DFT results

monoclinic Ba3HfTa4O15 (110) (space group Pc, No. 7) by DFT-r2SCAN → surface energy 1.18 J/m2